First-principles data

* Nb3VRu4 (P4/mmm): DFT-r2SCAN 4d-projected local density of states at the Fermi level per eV per niobium atom 0.91, 3d-projected local density of states at the Fermi level per eV per vanadium atom 0.70, 4d-projected local density of states at the Fermi level per eV per ruthenium atom 0.69
* Sc6NbTe2 (P-62m): DFT-r2SCAN Vzz(Nb) 8.41 ×10²¹ V/m², Nb quadrupolar asymmetry parameter ηQ 0.00, magnitude of CQ(Nb) 65.0 MHz, highest Nb NQR frequency 10.8 MHz, Vzz(Te) -1.72 ×10²¹ V/m², Te quadrupolar asymmetry parameter ηQ 0.00
* Rb3Br2Cl (P-3m1): r2SCAN+SOC valence-band spin splitting Δv 0.00 meV, k-linear spin-splitting coefficient of the valence band 0.00 eV Å, SOC-induced conduction-band spin splitting 0.00 meV, spin-splitting coefficient α for conduction electrons 0.00 eV Å
* NaMnSeS (Pmmn): r2SCAN+SOC MAE per unit volume 0.92 MJ/m³, MCA energy 0.46 meV per magnetic atom